Crystal & Symmetry & Case & Theory & Remark & Net spin moment of the cell [μB] & Largest spin moment on one atom [μB] \\
\hline
Mg2HfSiAs4 & I-4, #82 & substitutional aluminum impurity at the silicon site, 1/4 substitution & GGA-PBEsol & doubtful: the moment doesn't fit the electron count, so bands are partly filled on this k-mesh & 0.600 & 0.041 \\